According to HSE06 hybrid DFT, a neutral Cu-on-Al antisite in Rh2CuAl (P4/mmm) (32-atom cell, from the pure elements) (remark: doubtful: it includes the strain energy of another functional's geometry) has a formation energy of 3.2 eV.